At the vdW-DF-cx level, the (100) surface of Au2In (Cmc21) (8.8 Å film) (remark: doubtful: it includes the strain energy of another functional's geometry) shows an E_surf of 1.04 J m⁻².
According to LDA, the (001) facet of cubic PdAsS (P2_13) (11.8 Å thin film) (remark: doubtful: the gap is so narrow that the bands may be crossed or inverted) has a theoretical band gap of 0.04 eV.
According to SCAN+rVV10, the (11-20) facet of trigonal MgPb2SSe2 (P3m1) (4.1 Å thin film) has an ionization potential (IP) of 5.42 eV.
According to r2SCAN, the (11-20) facet of rhombohedral Mn3Fe2Co2 (R3m) (3.6 Å thin film) has a DOS within ~0.2 eV of EF of 0.660 states/eV per atom, a spin polarisation near the Fermi level of -52.87 % and a highest spin magnetic moment among all atomic sites of 3.892 Bohr magnetons.
According to r2SCAN, AgInTe2 (I-42d) has a unit-cell parameter a of 6.524 Å and a c-axis lattice parameter of 12.82 Å. Experiment gives it a = 6.406, c = 12.56 Å (chalcopyrite).
According to PBEsol, KTaO3 (Pm-3m) (remark: doubtful: two programs disagree under PBEsol) has a 589 nm reflectivity of 19.48 % and a 193 nm extinction coefficient of 1.471.
According to HISS, β-Co2As2O7 (C2/m) has a theoretical band gap of 4.95 eV.
At the r²SCAN+D3(BJ) level, a freestanding sheet of monoclinic ScBi2SbSe6 (Cm) (number of layers: 2) shows a CBM effective mass of 0.23 m0.
At the LDA level, monoclinic HfTaV2S8 (P2/m) shows a total magnetic moment per atom of 0.20 μB/atom.
At the r2SCAN level, trigonal Ge3Si2C (P3m1) shows a DOS within ~0.4 eV of EF of 0.090 states/eV per atom.
According to r2SCAN, a film with its surfaces parallel to the (11-20) planes of BaNiF6 (barium hexafluoronickelate(IV)) (~11 Å thick) has a theoretical band gap of 1.85 eV.
At the PBEsol level, the (101) facet of tetragonal CaRuAsF (P4/nmm) (10.8 Å thin film) shows an E_surf of 1.21 J m⁻².